Crystal & Symmetry & System & Functional & Remark & Result \\
\hline
aluminum nitride & - & aluminum-site lithium complexed with a nitrogen vacancy, charge 0, spin 1/2, about Cs symmetry, nucleus: Al with 4 N at 1.86 to 1.91 Å, 3.0 Å from the atom with the most spin, mean of 2 alike & PBEsol on HSE06 geometries & - & ²⁷Al nuclear quadrupole coupling constant (NQCC) -3.23 MHz; site spin magnetisation (Voronoi-cell integration) 0.005 electrons \\
β-Si$_{3}$N$_{4}$(10-10) carrying NH$_{2}$ at 4.5 per nm² and NH at 4.5 per nm², with 0.8 NH$_{2}$ per nm² converted to Cl & - & lateral cell area of 1.32 nm² & HSE06//r2SCAN+rVV10 & - & valence band maximum of the slab's upper half relative to vacuum -5.72 eV; lowest empty level of the top half of the slab, measured from vacuum -0.84 eV \\
zircon-type ZrSiO$_{4}$ & - & silicon-site tantalum & DD-RSH-CAM & this method missed its lab check on levels & zero-phonon transition energy for hole capture by the q = 0 defect 6.13 eV; structural relaxation energy after a defect of charge 0 captures a hole 1.37 eV; average vibrational quantum for hole capture by a center of charge 0 77 meV; lower bound on the Huang–Rhys factor S for hole capture in charge state 0 17.8; classical barrier height E$_{b}$ for nonradiative h⁺ capture at q = 0 4.15 eV; luminescence band maximum for radiative capture of a hole by the defect with charge 0 4.77 eV \\
hexagonal lanthanum oxide & - & oxygen-site fluorine complexed with an oxygen vacancy, charge -2, spin 3/2, on the O site with 6 La at a mean 2.73 Å and the O site with 4 La at a mean 2.39 Å, about Cs symmetry, nucleus: O with 4 La at 2.30 to 2.48 Å, 4.63 Å from the atom with the most spin & DD-PBE0 on HSE06 geometries & the ground state is unsure & ¹⁷O isotropic hyperfine coupling constant -1.17 MHz; axial component of the ¹⁷O hyperfine tensor, (A∥ − A$_{iso}$)/2 1.09 MHz; e²qQ/h for ¹⁷O -1.28 MHz; site spin magnetisation (Voronoi-cell integration) 0.123 electrons \\
trimolybdenum silicide & Pm-3n & silicon-site lithium, rich limits from the elemental reference phases or the onset of spontaneous vacancy formation, neglecting secondary compound phases & PBEsol on r2SCAN geometries & not checked against measurements & dissolution energy of Li from bulk Li (Mo-rich) 0.74 eV; dissolution energy of Li from bulk Li (Si-rich) 2.22 eV \\
a-InZnO (In:Zn = 1:3) & - & Zn atom (bonded to 4 O; 2.47 Å from the defect) at interstitial H (charge +1; as a hydroxyl; nearest metals Zn at 2.4 Å, Zn at 2.4 Å, Zn at 2.5 Å, Zn at 2.5 Å and In at 3.0 Å) & r²SCAN & such values missed their lab check; a learned potential made the glass; includes a lasting rearrangement of the glass & zinc-67 quadrupolar coupling C_Q 33.1 MHz; asymmetry parameter η of the electric field gradient tensor 0.65 \\
SiF$_{4}$ + PH$_{3}$ → PH$_{2}$SiF$_{3}$ + HF (gas-phase protonolysis) & - & - & ωB97X-D3(BJ) & - & entropy of activation at 298 K and 1 bar (singlet pathway, from separated reactants) -133.7 J/(mol K); ZPE contribution to ΔH‡ relative to the separated reactants on the singlet surface -1.0 kJ/mol \\
indium phosphide & - & indium-site tantalum, net spin moment: 0 μB for charge +2, 1 μB for charge +1 & r²SCAN & such values missed their lab check & structural relaxation energy of the q = +2 state from the atomic positions of the q = +1 state 0.13 eV; Huang–Rhys factor S for relaxation in charge state +2 from the geometry of charge state +1 5.7; ħΩ (charge +2, +2/+1 configuration coordinate) 20 meV; structural relaxation energy of the q = +1 state from the atomic positions of the q = +2 state 0.13 eV; Huang–Rhys factor S for relaxation in charge state +1 from the geometry of charge state +2 5.6; ħΩ (charge +1, +2/+1 configuration coordinate) 20 meV \\
Si monovacancy near the interface between Al$_{2}$O$_{3}$ and Si(001) & - & 3.0 Å into the Si from interface 2, the lower (001) face of Si against Al2O3, at a site bonded to 4 Si & r²SCAN & one site in one model; a broken-symmetry spin state; the same calculation in HSE06 missed its lab check & 0/-1 CTL with respect to the VBM of Si 0.38 eV \\
acetic acid adsorbed on hydroxylated α-Al2O3(1-102), with 4.1 terminal OH and 4.1 bridging OH per nm² & - & coverage 0.82 per nm², intact & HSE06-D3//r2SCAN+rVV10 & not checked against measurements; a bond of the surface opens & binding energy to the surface (negative if bound) -1.91 eV \\
gallium arsenide & - & arsenic-site nitrogen complexed with an arsenic vacancy, q = +1, point group C1 & RPBE at r2SCAN's lattice & the cell may be too small & length of the shortest N–Ga bond at the defect center in a supercell of 64 lattice sites with single-k-point sampling 1.980 Å \\
WSe$_{2}$ (2H polytype, P63/mmc) containing 5.0×10²⁰ Br atoms per cm³ on 1.56% of its Se lattice sites & - & layered bulk, neutral dopants in a periodic supercell, undoped r2SCAN+rVV10 lattice parameters, without SOC & LAK on r2SCAN+rVV10 geometries & not checked against measurements & doping-induced shift of the lowest majority-spin CBM sublevel -0.126 eV; spectral weight of the lowest sublevel of the split conduction band edge (majority spin) 46 %; change in energy on doping of the second-lowest component of the split majority-spin conduction band edge -0.046 eV; SW of the second-lowest conduction-band-edge sublevel, majority spin 40 % \\
reaction Al(C2H5)2(dmap)* → Al(C2H5)(dmap)* + C2H5* on Al-terminated θ-CuAl2(001) & - & dmap: 1-dimethylamino-2-propoxide & harmonic transition-state theory on rev-vdW-DF2 & this method missed its lab check on barriers & log10 of the forward rate constant in s⁻¹ at 200 °C 7.4; log10 of the forward rate constant in s⁻¹ at 300 °C 8.3; log10 of the forward rate constant in s⁻¹ at 400 °C 9.0; base-10 logarithm of the per-site reverse rate constant in s⁻¹ at 300 °C and unit coverages 6.3; log10 of the reaction probability per gas-surface collision at 300 °C 0.0 \\
HF$_{2}$⁻-induced splitting of WO$_{2}$(OH)-OWO$_{2}$OH (WO$_{3}$ model cluster) at its W–O bond under aqueous conditions & - & 6 additional explicit waters, etchant concentration 1 mol/L, via initial coordination of the entering group to the metal & ωB97M-V/SMD//B3LYP-D4 & this method missed its lab check; includes the metal's uptake of water; the metal may hold too few waters; forms with a further bridge, which can be much lower, were left out & ΔG of the reactant complex vs. separated reactants (25 °C) -74.3 kJ/mol; Gibbs energy of activation for TS1 measured from the separated reactants (W-F formation and H transfer, 25 °C) -53.5 kJ/mol; ΔG(INT1) at 25 °C relative to separated reactants (scissile bond intact, incoming non-water ligand coordinated to the metal) -87.0 kJ/mol; ΔG(TS2, W–F formation + H transfer) vs. separated reactants at 25 °C -63.2 kJ/mol; free energy of intermediate 2, with the bond unbroken and a new non-aqua ligand on the metal centre, relative to the isolated reactants at 25 °C -105.8 kJ/mol; relative Gibbs energy of TS3 (W-O scission, 25 °C, separated reactants = 0) -56.7 kJ/mol \\
zincblende silicon carbide & - & silicon-site molybdenum, 3C polytype, charge 0, spin 1, about Td symmetry, nucleus: C with 4 Si at 1.89 Å, 3.62 Å from the atom with the most spin, mean of 12 alike & r2SCAN on HSE06 geometries & in a test radical the isotropic part was over 25% off the all-electron value & isotropic ¹³C hyperfine coupling constant -0.26 MHz; ¹³C anisotropic hyperfine parameter b (A∥ = a + 2b) 0.37 MHz \\
the gas-phase dissociative ionization e⁻ + P(NH2)(NHtBu)2 → P(NH2)(NHtBu) + NHtBu⁺ (rearranged) + 2 e⁻ & - & - & ωB97M-V//ωB97X-D3(BJ) & not checked against measurements & thermochemical threshold at 0 K 8.19 eV \\
gas-phase dissociative electron attachment e⁻ + Cu(nacnac)(NCMe) → Cu(NCMe) + nacnac⁻ & - & NCMe: acetonitrile, nacnac: N,N'-dimethyl-2,4-pentanediiminato & PBE0-D3(BJ)//ωB97X-D3(BJ) & not checked against measurements & thermochemical threshold at 0 K 2.34 eV \\
hydroxylated (0001) surface of wurtzite ZnO with 5.6 bridging OH groups per nm² & - & surface O atom (bonded to H and Zn, and to Al of the adsorbate; donating an H bond to O; 0.6 Å above the adsorbate-free surface's top heavy atom; one of 2 alike) beside reacted AlCl3 (split into AlCl2 (on O and Zn) and Cl (on Zn)), surface concentration Γ = 0.92 nm⁻² & r2SCAN on r2SCAN+rVV10 geometries & the slab has an unscreened polarization field; other products may be lower & ground-state Bader charge of O -1.48 e; Bader charge on O in the core-hole state, including the charge of the hole -0.90 e; range (max − min) of O 1s shifts over like atoms in the initial-state approximation 0.12 eV \\
short-circuited RuO$_{2}$(100)/Hf$_{0.5}$Zr$_{0.5}$O$_{2}$(001)/RuO$_{2}$(100) capacitor with a polar Pca2_1 film and O-terminated electrodes & - & 8 cation planes thick, ordered alloy, rutile RuO2 strained to fit the film, abrupt single-domain model, polarization counted from cubic fluorite, with 1/2 N added for each outermost cation at its top interface, polarized away from the top interface & r2SCAN+rVV10 & not checked against measurements; an energy is sensitive to spin; the reference film became distorted at an interface; includes any change in the interface's reconstruction & ΔE(stoichiometric → N-rich interface), with N taken from N$_{2}$ at 0 K, uncorrected 2.26 eV per N added \\
molybdenum & Im-3m & (100) cleavage through a layer of substitutional Be on Mo sites, Be areal density 2.52 nm⁻², i.e. 1 per 4 in-plane primitive cells, uncharged cell, interlayer spacing 1.58 Å at the cut & r2SCAN+rVV10 on r2SCAN geometries & not checked against measurements; r2SCAN probably overstates the clean faces' magnetism & energy per unit cross-sectional area to cleave into two relaxed surfaces 6.83 J m⁻² \\
gallium nitride & - & nitrogen-site phosphorus complexed with a nitrogen vacancy, charge state -1, Cs symmetry & RPBE at r2SCAN's lattice & - & mean separation of the defect's phosphorus atom from 4 neighbouring gallium atoms 2.246 Å \\
bare Au(111) & - & ordered monolayer of the alkyne C6H10 (R-C≡CH → RCC* + ½ H2, R = butyl), 5.49 molecules per nm², 2 per cell & rev-vdW-DF2 & this kind of calculation missed its lab check; without the herringbone reconstruction & d$_{SAM}$ (top uncoated-surface atom to top adsorbate atom, excl. H) 7.3 Å \\
hydroxylated monoclinic ZrO$_{2}$(-111) surface (4.5 bridging OH/nm²) & - & surface Zr atom (bonded to 8 O; 1.9 Å below the adsorbate-free surface's top heavy atom) beside intact adsorbed BF3, surface concentration Γ = 0.75 nm⁻² & r2SCAN on r2SCAN+rVV10 geometries & a bond of the surface opens & ground-state Bader charge of Zr 2.67 e; Bader charge on Zr in the core-hole state, including the charge of the hole 2.72 e \\
reaction W(cyclo[CCHCHCHCHCH])* → W* + cyclo[CCHCHCHCHCH]* on Si-terminated tetragonal WSi2(112) precovered with 14.5 Si per nm² & - & simulation cell of 1.24 nm² in the surface plane & RPBE//rev-vdW-DF2 & the surface itself rearranges; the layer rearranges into a higher form than its reference, and a lower one may exist; the search may have missed a lower arrangement of the layer & activation energy from the adsorbed reactant 0.49 eV \\
α-quartz SiO2 & P3221 & Hf on Si's site next to Zr on Si's site, charge -1, spin 1/2, about C1 symmetry, nucleus: Zr with 4 O at 1.97 to 2.00 Å, part of the defect and with the most spin & r2SCAN on HSE06 geometries & not checked against measurements; a lower, rearranged state exists; the sign means little, as η is near 1 & ⁹¹Zr quadrupole coupling constant C$_{Q}$ 55.8 MHz \\
bixbyite In2O3 & Ia-3 & Al on In's site next to Zn on In's site, charge 0, spin 1/2, on the In site with 6 O at a mean 2.18 Å and the In site with 6 O at a mean 2.19 Å, about C1 symmetry, nucleus: In with 6 O at 2.12 to 2.24 Å, 2.24 Å from the atom with the most spin & PBEsol on HSE06 geometries & a lower, rearranged state exists & NQCC of ¹¹⁵In -141 MHz; site spin magnetisation (Voronoi-cell integration) -0.006 electrons \\
amorphous phase of In-Ga-Zn-O with 1:3:2 cation stoichiometry & - & O atom (bonded to 2 In and 2 Ga; 2.97 Å from the defect) (the higher in shift of 2 such) at interstitial H (charge -1; as a hydroxyl; nearest metals Zn at 2.7 Å, Ga at 2.7 Å, Ga at 2.9 Å, In at 2.9 Å and Ga at 3.2 Å) & r²SCAN & not checked against measurements; a learned potential made the glass; metals trap two of the electrons, and in HSE06 such forms are almost never as stable as charge +1; without the cell's charged background, about 0.2 eV higher per unit of positive charge; with the core hole its sign may differ & O 1s XPS binding energy shift (initial-state approximation) referenced to the mean of all O sites in the defect-free film 0.61 eV; initial-state chemical shift of the O 1s XPS binding energy from the same atom's defect-free value 0.21 eV \\
amorphous phase of In-Ga-Zn-O with 3:2:1 cation stoichiometry & - & In atom (bonded to 6 O; 3.32 Å from the defect) at interstitial H (charge +1; as a hydroxyl; nearest metals Zn at 2.3 Å, Ga at 2.4 Å, In at 2.6 Å, Ga at 3.0 Å and In at 3.0 Å) & r²SCAN & not checked against measurements; a learned potential made the glass; without the cell's charged background, about 0.2 eV higher per unit of positive charge; with the core hole its sign may differ & In 1s XPS binding energy shift (initial-state approximation) referenced to the mean of all In sites in the defect-free film -0.15 eV; initial-state chemical shift of the In 1s XPS binding energy from the same atom's defect-free value -0.05 eV \\
interstitial H at the coincidence interface of Si-terminated NiSi2(111) with O-terminated α-quartz SiO2(0001) & - & areal solute density 1/0.88 nm⁻², commensurate 7:4 surface cells, θ = 19.1°, ε(SiO$_{2}$) = 2.4%, 2.4% & RPBE & the same calculation in r2SCAN missed its lab check; an idealized interface, with no sites tried inside the SiO2; the partner has distorted; the conductor would break within itself first; the bare oxygen-rich face may have a lower form & Δ(2γ_int) per solute atom in the Rice-Wang model, solute on the NiSi$_{2}$ fracture surface (negative = embrittling) -0.31 eV \\
Ti-site V in amorphous Ti$_{35}$Al$_{15}$N$_{50}$ & - & arithmetic mean over sites & r²SCAN & not checked against measurements; a learned potential made the glass & substitutional defect formation energy (bulk V and bulk Ti reservoirs) 1.06 eV \\
a-InGaO (In:Ga = 1:1) & - & O atom (bonded to 1 In and 2 Ga; 3.94 Å from the defect) at interstitial H (charge -1; as H on metal; nearest metals Ga at 1.5 Å, Ga at 1.7 Å, Ga at 2.9 Å, In at 3.0 Å and In at 3.3 Å) & r²SCAN & not checked against measurements; a learned potential made the glass; usually not the lowest form at this charge; without the cell's charged background, about 0.2 eV higher per unit of positive charge; with the core hole its sign may differ & O 1s XPS binding energy shift (initial-state approximation) referenced to the mean of all O sites in the defect-free film 0.13 eV; initial-state chemical shift of the O 1s XPS binding energy from the same atom's defect-free value 0.12 eV \\
4-atom tantalum cluster on the (111) surface of platinum & - & - & r2SCAN+rVV10 & this method missed its lab check; reactions weren't searched for, so a lower one may exist & relative energy of the surface-bond-cleaving geometry versus the lowest-lying intact geometry -3.57 eV \\